First-principles data

Calculations on Zr3CP (space group #161) with optB88-vdW yield a density of states within about 0.4 eV of the Fermi level of 0.628 states/eV per atom.
Calculations on Sn2Si7Ge (space group #8) with PBEsol yield an energy of mixing from SnGe4 and SnSi4 in the C2/m structure of 6.457 meV/atom.
With PBEsol, we obtain for AgNa3O (space group #221) (remark: doubtful: the gap is so narrow that the bands may be inverted) a hole mass (harmonic mean over directions) of 0.297 m_e.
With PBEsol, we obtain for the (010) Ta2AsP surface (space group #44) (thickness t = 3.4 Å) an electron affinity of 4.82 eV.